Cu solute atom at the Σ3 (112) symmetric tilt grain boundary about [1-10] in fcc Al, ground-state interstitial site, Γ = 1/0.78 atoms/nm² by r2SCAN (remark: this method missed its lab check) => energy change on moving the solute from a substitutional site in bulk Al to the segregation site -0.19 eV